DFT results

m-hafnium dioxide, magnesium–sulfur defect pair (Mg_Hf–S_O), charge -1, spin 1/2, on the O site with 3 Hf at a mean 2.08 Å, about C1 symmetry, nucleus: Hf with 6 O at 2.04 to 2.23 Å and 1 S at 2.75 Å, 2.75 Å from the atom with the most spin by r2SCAN on HSE06 geometries (remark: this charge is never the stable one; the isotropic part lacks core polarization) => isotropic hyperfine coupling constant of ¹⁷⁷Hf 28.2 MHz, dipolar ¹⁷⁷Hf hyperfine coupling constant T (A∥ = a_iso + 2T) 5.62 MHz
HfZrO4 in Pc, F on O's site next to Y on Zr's site, polar orthorhombic phase, Hf and Zr in alternate (001) planes, charge -1, spin 1/2, on the O site with 1 Hf and 2 Zr at a mean 2.11 Å, about C1 symmetry, nucleus: Hf with 7 O at 2.05 to 2.25 Å, 3.24 Å from the atom with the most spin by HSE (remark: hardly checked against measurements for such a metal; this charge is never the stable one; the isotropic part lacks core polarization) => isotropic hyperfine coupling constant of ¹⁷⁷Hf -7.98 MHz, dipolar ¹⁷⁷Hf hyperfine coupling constant T (A∥ = a_iso + 2T) 2.42 MHz
alpha-quartz silicon dioxide, hafnium–tin defect pair (Hf_Si–Sn_Si), charge +1, spin 1/2, about C1 symmetry, nucleus: Hf with 6 O at 1.89 to 2.76 Å, part of the defect, 2.28 Å from the atom with the most spin by r2SCAN on HSE06 geometries (remark: the isotropic part lacks core polarization) => isotropic hyperfine coupling constant of ¹⁷⁷Hf -22.5 MHz, dipolar ¹⁷⁷Hf hyperfine coupling constant T (A∥ = a_iso + 2T) -0.35 MHz
HfSiO4 in I41/amd, P on Si's site next to Y on Hf's site, charge +1, spin 1/2, about Cs symmetry, nucleus: Hf with 8 O at 2.05 to 2.27 Å, 2.25 Å from the atom with the most spin by r2SCAN on HSE06 geometries (remark: the isotropic part lacks core polarization) => isotropic hyperfine coupling constant of ¹⁷⁷Hf -8.45 MHz, dipolar ¹⁷⁷Hf hyperfine coupling constant T (A∥ = a_iso + 2T) -0.37 MHz